Compound & Space group & System & Method & Result \\
\hline
EuYAl$_{6}$(BO$_{3}$)$_{8}$ & C2 & - & r2SCAN & mean electron effective mass 40.00 electron masses \\
Y$_{2}$AgAl & Pmma & - & r2SCAN & states at the Fermi level per eV per atom of its element (Y 4d) 0.74; states at the Fermi level per eV per atom of its element (Ag 4d) 0.056; states at the Fermi level per eV per atom of its element (Al 3p) 0.31 \\
RbSbOSe & Cc & - & HSE06 & calculated band gap 2.72 eV \\
C29H29NO8S2 & P1 & - & r2SCAN+rVV10 shifted to the HSE06 gap & onset of direct absorption at 1 per μm 4.90 eV; calculated onset above band gap 0.01 eV; onset of direct absorption at 10 per μm 4.96 eV; direct absorption at 589 nm 0.00 per μm; efficiency of an ideal solar cell 0.5 μm thick by direct absorption 0.0 % \\
Hf$_{2}$MnFe & Fm-3m & - & r2SCAN & interband ε2 (0.5 eV) 27; interband ε2 (0.75 eV) 36; interband ε2 (1 eV) 20; interband ε2 (1.25 eV) 15; interband ε2 (1.5 eV) 13; interband ε2 (2 eV) 8.0 \\
Cs3VCl7 & P4/mbm & - & r2SCAN+U+rVV10 & magnetisation 0.034 T \\
Ra$_{2}$NF & R-3m & - & r2SCAN+rVV10 & electron mass (in the ab plane) 0.54 m_e; electron mass (along c) 0.53 m_e \\
Ba$_{6}$RhN & C2/m & - & r2SCAN+rVV10 & mean Bader basin volume (Ba) 47.5 Å³; mean Bader basin volume (Rh) 43.5 Å³; mean Bader basin volume (N) 20.6 Å³ \\
Ba$_{3}$ScTe$_{5}$ & P6$_{3}$/mcm & - & r2SCAN+rVV10 & unscreened plasma energy of free electrons 2.64 eV; least unscreened plasma energy over polarisations 0.17 eV; lowest plasmon 1.62 eV; interband onset 0.38 eV; width of clear window above plasmon 0.00 eV; sunlight absorbed by an opaque piece 67 % \\
Ag$_{4}$Te & I4/m & - & r2SCAN & states at the Fermi level per eV per atom of its element (Ag 4d) 0.017; states at the Fermi level per eV per atom of its element (Te 5s) 0.018; states at the Fermi level per eV per atom of its element (Te 5p) 0.16 \\
CaLaPd2Pt6B2 & P6/mmm & - & r2SCAN & field gradient Vzz (Ca) 2.14 ×10²¹ V/m²; field gradient's asymmetry (Ca) 0.00; quadrupole coupling size (Ca) 2.11 MHz; highest NQR line (Ca) 0.452 MHz; field gradient Vzz (La) 11.1 ×10²¹ V/m²; field gradient's asymmetry (La) 0.00 \\
TiCo3Ga2 & P-3m1 & - & r2SCAN & mean Bader basin volume (Ti) 9.1 Å³; mean Bader basin volume (Co) 12.9 Å³; mean Bader basin volume (Ga) 12.3 Å³ \\
SrPb$_{2}$SnCl$_{8}$ & Pmmm & - & r2SCAN+rVV10 & energy above hull 39 meV/atom; cohesive energy 3.58 eV/atom; density 4.51 g/cm³; formation energy with spin-orbit coupling -1.674 eV/atom \\
Na$_{4}$PbF$_{6}$ & Cmcm & - & HSE06 & calculated least direct gap 6.43 eV; calculated band gap with spin-orbit coupling 5.64 eV; calculated least direct gap with spin-orbit coupling 5.86 eV \\
Cs$_{3}$H$_{2}$I & P-3m1 & - & r2SCAN+rVV10 & distance to the next valence band 0.36 eV \\
YMgPd$_{6}$ & P4/mmm & - & r2SCAN & colour CIELAB (L*) 76; colour CIELAB (a*) -4; colour CIELAB (b*) -7; colour CIELAB (C*) 9 \\
HfCrZn$_{11}$ & C2/m & - & r2SCAN & volume 14.7 Å³ per atom \\
ScZrTi$_{2}$N$_{4}$ & P2/m & - & r2SCAN & mean Bader basin volume (Sc) 8.5 Å³; mean Bader basin volume (Zr) 10.8 Å³; mean Bader basin volume (Ti) 8.0 Å³; mean Bader basin volume (N) 12.2 Å³ \\
Sr$_{2}$Ga$_{3}$Sn & Fmmm & - & r2SCAN & states at the Fermi level 0.23 per eV per atom \\
Hf$_{5}$Ru$_{4}$Ir & P4/mmm & - & r2SCAN & electrons per atom (filled shells, Hf 5d) 2.9; band centre from the Fermi level (filled shells, Hf 5d) -3.43 eV; electrons per atom (filled shells, Ru 4d) 7.4; band centre from the Fermi level (filled shells, Ru 4d) -3.14 eV; electrons per atom (filled shells, Ir 5d) 7.9; band centre from the Fermi level (filled shells, Ir 5d) -3.85 eV \\
Nb12VSn3 & Pmmm & 119Sn Mössbauer spectrum & r2SCAN & mean isomer shift against CaSnO3 or SnO2 1.42 mm/s \\
CaCr$_{6}$S$_{8}$ & R-3 & - & r2SCAN & elastic constant (C11) 85.5 GPa; elastic constant (C12) 27.3 GPa; elastic constant (C13) 40.9 GPa; elastic constant (C33) 153 GPa; elastic constant (C44) 34.2 GPa; elastic constant (C14) 11.9 GPa \\
Mn$_{4}$B$_{2}$S$_{6}$O$_{25}$ & P-3 & - & r2SCAN+U & quadrupole coupling size (S) 4.14 MHz; highest NQR line (S) 2.17 MHz \\
MnZr2N3 & Immm & - & r2SCAN & quadrupole coupling size (Zr) 22.4 MHz; highest NQR line (Zr) 6.69 MHz \\